SrTiO3-based perovskite alloy with 1 Na on the Sr sublattice and 1 Ta on the Ti sublattice per 8 formula units, single SQS, relaxed to zero stress | DFT (PBEsol) (remark: not checked against measurements) | E_form from 0.875 perovskite-type SrTiO3 and 0.125 perovskite-type NaTaO3: 29.2 meV per formula unit